Formula & Symmetry & Case & Theory & Result \\
\hline
ordered WSe$_{0.5}$S$_{1.5}$ & P$\bar{6}$m2 & - & r²SCAN+rVV10 & m$_e$* in the ab plane 0.32 m_0; electron effective mass m$_e$* along the c direction 7.1 m_0 \\
Pt$_3$CaGe & P4mm & - & DFT (r2SCAN) & N_3d(E$_F$) of Ca in states/(eV·Ca atom) 0.13; N_5d(E$_F$) of Pt in states/(eV·Pt atom) 0.16; N_4s(E$_F$) of Ge in states/(eV·Ge atom) 0.041; N_4p(E$_F$) of Ge in states/(eV·Ge atom) 0.20 \\
CuNaPS$_4$ & I4/mcm & - & DFT (r2SCAN) & closest P–S contact distance 2.05 Å; closest Cu–S contact distance 2.31 Å; closest Na–S contact distance 3.10 Å \\
Rh$_3$NiSr$_2$Sb$_4$ & P$\bar{4}$m2 & - & DFT (r2SCAN) & mean Bader effective charge Q$_B$ of Sr 1.41 e; mean Bader effective charge Q$_B$ of Ni -0.21 e; mean Bader effective charge Q$_B$ of Rh -0.83 e; mean Bader effective charge Q$_B$ of Sb -0.03 e \\
CaSr$_2$AsCl$_3$ & P4/mmm & - & r²SCAN+rVV10 & ab-plane hole mass 0.39 m_0; hole mass parallel to the c-axis 0.90 m_0 \\
Rh$_5$NiFe$_2$ & I4/mmm & - & DFT (r2SCAN) & shear modulus 108 GPa; E 279 GPa; Poisson's ratio ν 0.30; density ρ 10.8 g/cm3; K 228 GPa; A^U 1.0 \\
Sn$_2$Al$_4$Sr$_3$ & P$\bar{6}$2m & - & DFT (r2SCAN) & density of states at the Fermi level with spin-orbit coupling 0.39 per eV per atom \\
InTi$_2$ & Cmcm & - & DFT (r2SCAN) & average Bader volume per Ti atom 15.1 Å^3; average Bader volume per In atom 25.8 Å^3 \\
Ca3Ni2O6 & I4/mmm & - & r²SCAN+U & E$_{form}$ -2.2 eV atom⁻¹ \\
Zr$_2$At$_5$Cl & Amm2 & - & r²SCAN+rVV10 & closest Zr–Cl contact distance 2.55 Å; closest Zr–At contact distance 2.97 Å \\
VCr2Si6 & C222 & - & DFT (r2SCAN) & V 3d electron count per atom (filled states) 4.3; V 3d-band center vs. E$_F$ (occupied states) -2.14 eV; Cr 3d electron count per atom (filled states) 5.6; Cr 3d-band center vs. E$_F$ (occupied states) -2.25 eV; Si 3p electron count per atom (filled states) 2.7; Si 3p-band center vs. E$_F$ (occupied states) -5.20 eV \\
CrMo$_3$B$_4$ & Amm2 & - & r²SCAN+SOC & magnetic anisotropy energy density 0.027 MJ/m³; MCA energy 0.013 meV per magnetic atom; spin magnetization 0.25 T \\
TiZnBi$_2$O$_6$ & Amm2 & - & DFT (r2SCAN) & mean Bader effective charge Q$_B$ of Bi 1.92 e; mean Bader effective charge Q$_B$ of Zn 1.36 e; mean Bader effective charge Q$_B$ of Ti 2.26 e; mean Bader effective charge Q$_B$ of O -1.24 e \\
In$_5$AgTe$_4$Se$_4$ & P$\bar{4}$2m & - & hybrid DFT (HSE06) & theoretical smallest direct band-gap energy E$_g$,dir 0.88 eV; theoretical SOC-corrected band gap 0.72 eV; theoretical lowest direct bandgap including spin-orbit interaction 0.72 eV \\
SnPdTe & Pca2$_1$ & 119Sn Mössbauer spectrum & DFT (r2SCAN) & Sn Mössbauer shift δ (w.r.t. CaSnO$_3$ or SnO$_2$) 2.29 mm/s; quadrupolar splitting for Sn -1.20 mm/s; electric field gradient V$_{zz}$ at Sn 14.1 ×10²¹ V/m²; asymmetry parameter of the electric field gradient at Sn 0.41 \\
GaPtMn$_2$ & P4/mmm & - & DFT (r2SCAN) & E$_{form}$ -0.5 eV atom⁻¹ \\